DFT results

formula  symmetry  theory  result  observed
Mg3Pd(OH)6Cl2  C2/m  r²SCAN+rVV10  density 2.92 g/cc; formation energy with respect to competing phases 33 meV/atom; cohesive energy (E_coh) 4.11 eV atom⁻¹  -
Ti2AlN  P6_3/mmc, #194  DFT-r2SCAN  density 4.34 g/cc; formation energy with respect to competing phases -41 meV/atom; cohesive energy (E_coh) 5.73 eV atom⁻¹; DOS(E_F) 0.46 per eV per atom  density = 4.3 g/cm³ (H phase, from X-ray lattice parameters)
Lu2Be2CoGaO8  P2_1/c, #14  DFT-r2SCAN  density 7.18 g/cc; formation energy with respect to competing phases 33 meV/atom; cohesive energy (E_coh) 6.15 eV atom⁻¹  -
Lu4Pt3N4  P-43m, #215  r²SCAN+rVV10  density 13.10 g/cc; formation energy with respect to competing phases 858 meV/atom; cohesive energy (E_coh) 5.81 eV atom⁻¹; DOS(E_F) 0.22 per eV per atom  -
Bi3S4Cl  C2/m  DFT-r2SCAN  density 5.37 g/cc; formation energy with respect to competing phases 19 meV/atom; cohesive energy (E_coh) 3.02 eV atom⁻¹  -
Fe2CoPd  Fm-3m, #225  DFT-r2SCAN  density 8.98 g/cc; formation energy with respect to competing phases 170 meV/atom; cohesive energy (E_coh) 4.54 eV atom⁻¹; DOS(E_F) 1.27 per eV per atom  -
Y4AuN3  R-3m  DFT-PBEsol  density 7.46 g/cc; formation energy with respect to competing phases 96 meV/atom; DOS(E_F) 0.32 per eV per atom  -
CaPb4Se5  I4/m, #87  r²SCAN+rVV10  density 7.38 g/cc; formation energy with respect to competing phases 9 meV/atom; cohesive energy (E_coh) 3.81 eV atom⁻¹  -